Q: What does RPBE on r2SCAN geometries give for Sb migration by the vacancy mechanism in MoSi2 (I4/mmm) (on Si's site, paired with a vacancy of Si) (remark: the same calculation in r2SCAN missed its lab check; may not be converged with the cell's size)?
A: The activation energy of diffusion at a fixed vacancy concentration is 0.00 eV.

Task: estimate the r2SCAN molecular dynamics result for the recoil ejection of B from the surface of free monolayer of h-BN (kick 25° from the outward normal at a random open azimuth to the B atom, which has 3 B-N bonds to the surface and is outermost, 4.06 nm² cell at 0 K, one trajectory after a recoil of 21.0 eV).
Answer: rise of the B (at 3.34 fs) 0.57 Å, rise of the B (at 6.62 fs) 1.07 Å, rise of the B (at 10.61 fs) 1.56 Å, rise of the B (at 15.41 fs) 2.04 Å, rise of the B (at 20.91 fs) 2.51 Å and rise of the B (at 28.61 fs) 3.03 Å

Task: estimate the binary-encounter-Bethe (BEB) theory on G0W0 levels//ωB97X-D3(BJ) result for gaseous TiMeCl (name: chloro(methyl)titanium) (remark: not checked against measurements).
Answer: electron-impact ionization rate coefficient (Maxwellian electrons, kT = 2 eV) 5.3e-16 m³/s, electron-impact ionization rate coefficient (Maxwellian electrons, kT = 3 eV) 3.6e-15 m³/s, electron-impact ionization rate coefficient (Maxwellian electrons, kT = 5 eV) 2e-14 m³/s and electron-impact ionization rate coefficient (Maxwellian electrons, kT = 10 eV) 9.2e-14 m³/s

Task: estimate the B3LYP-D4/C-PCM result for transition state 3 of H3O⁺-promoted hydrolytic cleavage of the Ge-O bond in the GeO model cluster Ge(OH)-OGeOH, aqueous (3 further explicit waters, etchant at 1 mol/L, associative path; at this point: Ge-O forms).
Answer: Ge-O distance (bond to the leaving group) 2.037 Å, magnitude of the imaginary frequency 44 cm-1, Ge-O distance (forming bond) 3.081 Å and angle between the forming bond and the bond to the leaving group 154 degrees

Q: What does LAK with a full core hole on r2SCAN geometries give for an O atom (neighbours Ga at 1.81 Å (which has 4 O), Zn at 1.94 Å (3 O), In at 2.09 Å (5 O); 2.86 Å from the defect) at an O vacancy (charge 0; the missing O was bonded to 1 Ga and 3 Zn; nearest metals Zn at 1.6 Å, Ga at 1.7 Å, Zn at 2.3 Å, Zn at 2.5 Å and In at 3.2 Å) in amorphous In-Ga-Zn oxide (In:Ga:Zn = 3:2:1) (1 eV broadening, energy scale calibrated to ZnO's measured peak) (remark: not checked against measurements; a learned potential made the glass)?
A: The peak cross-section of the O K-edge absorption (1st of 3 peaks) is 1.05 Mb, the peak cross-section of the O K-edge absorption (2nd of 3 peaks) is 0.84 Mb and the peak cross-section of the O K-edge absorption (3rd of 3 peaks) is 0.43 Mb.

Q: What does rev-vdW-DF2 give for Si3H8* → SiH3SiH2* + SiH3* over CoSi(100) terminated by Co and Si, iPr-amd precoverage 1.3 nm⁻² (1.56 nm² cell, iPr-amd: N,N'-diisopropylacetamidinate) (remark: this method missed its lab check on clean surfaces' barriers)?
A: The reverse activation barrier from the separately adsorbed products is 1.26 eV and the energy of the transition state relative to the gas-phase reactant is -2.80 eV.

Task: estimate the PBE0-D3(BJ)/SMD//B3LYP-D4 with no outer waters result for the aqueous conversion of [Hf(C4H3O5)(OH)(H2O)3] (distorted capped octahedral, singlet, ligand bound by 1 alcohol O and 2 carboxyl O) to [Hf(C4H4O5)(OH)2(H2O)] (octahedral, singlet, ligand bound by 1 alcohol OH and 2 carboxyl O, protonated at coordinated alcohol O) (balanced by liquid water; ligand, in any protonation state: L-malate) (remark: not checked against measurements).
Answer: standard Gibbs energy change at 25 °C -13.6 kJ/mol

Q: What does DD-PBE0 on HSE06 geometries give for the hydrogen–nitrogen complex (H_i–N_P) in zinc blende gallium(III) phosphide (charge 0, spin 1/2, about C3v symmetry, nucleus: P with 4 Ga at 2.36 Å, 9.97 Å from the atom with the most spin, mean of 3 alike) (remark: the isotropic part lacks core polarization)?
A: The isotropic ³¹P hyperfine coupling a is 6.51 MHz and the axial ³¹P hyperfine coupling b (A∥ = a + 2b) is 0.17 MHz.

Q: What does PBEsol on r2SCAN geometries give for rhenium diffusion by exchange with a vacancy in hexagonal tantalum disilicide (TaSi2) (P6222) (substitutional on the Ta site, paired with V_Ta) (remark: not checked against measurements)?
A: The solute-vacancy binding energy (positive if they attract) is 0.32 eV.

Task: estimate the hybrid DFT (HSE06) result for an O vacancy in the near-interface region of SiO2 on polar-face Al0.25Ga0.75N (1.0 Å inside a-SiO2, from interface 1, the metal face (0001) of Al0.25Ga0.75N against SiO2) (remark: one site in one model; shallow levels aren't counted; includes a wider rearrangement of the stack).
Answer: stable charge with the Fermi level at the VBM of Al0.25Ga0.75N 2 e and stable charge with the Fermi level at the CBM of Al0.25Ga0.75N 0.00 e

Q: What does r2SCAN ΔSCF on r2SCAN+rVV10 geometries give for a C atom (in C4H12NSi; bonded to 2 H, N and C; one of 2 alike) of reacted SiH2(NEt2)2 (split into C4H12NSi (on Si) and C4H10N (on Si)) on clean Si(100)-p(2×2) with buckled dimers (coverage = 0.42/nm2) (remark: not checked against measurements; other products may be lower)?
A: The core-level C 1s binding-energy shift (relative to C bonded to 2 H, N and C in gaseous SiH2(NEt2)2) is 0.00 eV, the initial-state part of the C 1s shift (relative to C bonded to 2 H, N and C in gaseous SiH2(NEt2)2) is 1.78 eV and the final-state (screening) part of the C 1s shift (relative to C bonded to 2 H, N and C in gaseous SiH2(NEt2)2) is -1.78 eV.

Task: estimate the rev-vdW-DF2//r2SCAN+rVV10 result for the reaction O-H* + BCl3 → O-BCl2* + HCl (first ligand exchange) on wurtzite-structure ZnO(0001), hydroxylated, with a bridging OH density of 5.6 nm⁻² (computational cell spanning 1.08 nm^2) (remark: not checked against measurements; other bonds change too; the polar slab has an unscreened field).
Answer: reaction energy (from the separated reactants to the separated products) -1.34 eV, reaction energy (from the separated reactants to the adsorbed products, before desorption) -1.76 eV and desorption energy of the gaseous product 0.42 eV